Simulation summary

| Compound | Symmetry | System | Method | Remark | Result |
|---|---|---|---|---|---|
| ZnCu2O3 | Pmmn | - | optB88-vdW | - | formation energy -1.00 eV/atom |
| IrTaSi₂(100) slab | Pmn2₁ | 6.2-Å-thick slab | DFT-LDA | - | density of states within about 0.2 eV of the Fermi level 0.648 states/eV per atom |
| MoWSi₂C₄ | P3m1 | V_C (q = 0) (next to 3 Mo and 1 Si), calculated in a cell of 32 atoms | DFT-LDA | - | density of states within about 0.4 eV of the Fermi level 0.322 states/eV per atom |
| TaHfTe₄ | P2/m | - | PBE+D3(BJ) | - | formation energy -0.56 eV/atom |
| SbAsO₄ | - | F_O (site 3 of 3) in a sheet, substituted fraction x = 1/16 | r2SCAN meta-GGA | - | calculated widest gap near the Fermi level 2.110 eV; calculated gap between filled and empty levels 1.339 eV |
| LiSbTe₂ | P4̄2₁m | - | SevenNet-0 (machine-learned potential) | doubtful: it relaxed to a cell whose proportions differ from the given one's by over 8% | lowest optical phonon at the zone centre (negative if imaginary) 28.81 cm⁻¹ |
| Si₄GeC₃ | P4̄3m | - | r2SCAN meta-GGA | doubtful: it includes the strain energy of another functional's geometry | formation energy 0.19 eV/atom |
| In₅P₂AsSb₂(010) slab | Cm | 4.4-Å-thick slab | r2SCAN meta-GGA | - | surface energy 0.44 J/m2 |
| Co3Ir | Pmm2 | - | DFT (PBE) | - | formation energy 0.01 eV/atom |
| Na₃PS₄(001) slab | I4̄3m | 13.8-Å-thick slab | DFT (PBEsol) | - | electron affinity 3.40 eV |
| In5PAs4 | Cm | neutral In vacancy (site 2 of 5), 30-atom cell, from the pure elements | DFT (PBEsol) | doubtful | formation energy 3.18 eV |
| GaInSe₂ | Cm | - | PET-OMat-S+D3(BJ) (machine-learned potential) | - | volume 27.1 Å³/atom |
| Hf3W3C5 | Cm | neutral W vacancy (site 2 of 2), 33-atom cell, from the pure elements | DFT (PBE) | doubtful: it includes the strain energy of another functional's geometry | formation energy 3.15 eV |
| NaLaTi2O6 | I-42m | (100) surface, 8.2 Å film | DFT (PBE) | - | ionization energy 6.21 eV |
| SnFe₃ | Fm3̄m | Pb_Sn, substituted fraction x = 1/8 | LAK | - | density of states within about 0.4 eV of the Fermi level 0.760 states/eV per atom; spin polarisation near the Fermi level -64.00 %; net spin moment of the cell 66.53 μB; largest spin moment on one atom 2.978 μB |
| Hg₆Se₅Te | P3m1 | V_Hg (q = 0) (site 5 of 6), calculated in a cell of 36 atoms | r2SCAN meta-GGA | doubtful: the moment doesn't fit the electron count, so bands are partly filled on this k-mesh | calculated gap between filled and empty levels 0.000 eV |